Simulation summary

Formula  Space group  System  Theory  Remark  Electronic density of states near the Fermi level (within about 0.2 eV) [states/eV per atom]  Spin polarization near the Fermi level [%]  Maximum atom-resolved spin moment [μ_B]
CuCo5 intermetallic  Cmmm, no. 65  +2.25% equibiaxial strain in (100), other strain components zero  HSE03  doubtful: the cells may be in different spin or electronic states, so their differences needn't come from the stated change  0.366  -44.12  2.123